Simulation summary

Calculations on a silicon-for-gallium substitution in Y2IrGa3 (space group P63/mmc, #194) (on 1 of 18 sublattice sites) with r2SCAN meta-GGA yield a mean density of states in a window of roughly ±0.4 eV centred on EF of 0.528 states/eV per atom.